Calculated properties

C [Fd-3m], Be on C's site, charge +1, spin 3/2, about Td symmetry, nucleus: C with 4 C at 1.54 Å, 4.36 Å from the atom with the most spin, mean of 12 alike / HSE06 hybrid DFT / isotropic ¹³C hyperfine coupling constant -1.22 MHz / ¹³C anisotropic hyperfine parameter b (A∥ = a + 2b) 0.23 MHz / Voronoi spin population of the atom 0.001 electrons / p-projected spin magnetization within the atom's PAW sphere 0.001 electrons